Simulation summary

With MACE-MPA-0 (machine-learned potential), we obtain for GaAlB2N4 (P-42m) (remark: without LO-TO splitting) a highest optical phonon frequency at Γ of 862 cm^-1. With MACE-MPA-0 (machine-learned potential), we obtain for IrPtNiAl3 (P4mm) (remark: without LO-TO splitting) a highest optical phonon frequency at Γ of 366 cm^-1. Calculations on Al5P3As2 (R3m) with GFN1-xTB (tight binding) (remark: without LO-TO splitting) yield a highest optical phonon frequency at Γ of 426 cm^-1. Calculations on NiAs-type NiSb (+2% (0001) biaxial strain, out-of-plane dimension fixed) with DFT (PBEsol) (remark: without LO-TO splitting) yield a highest optical phonon frequency at Γ of 252 cm^-1.